Simulation summary

## LaYAl₂O₆ (space group I4̄2m), uniaxial strain ε = -1.6% along [100]
DFT (r2SCAN) results
m_h* (harmonic average over directions): 1.013 m_e

## Al₇Te₁₀ (space group R32)
PBE+D3(BJ) results
m_h* (harmonic average over directions): 2.581 m_e